formula; system; theory; remark; quadrupole coupling C_Q of ⁷¹Ga [MHz]
amorphous InGaZnO4 with a low mass density of 4.75 g cm⁻³; Ga atom (bonded to 4 O at 1.81 to 1.93 Å), defect-free, quenched sample 4; LAK on r²SCAN geometries; "such values missed their lab check; a learned potential made the glass"; 26.8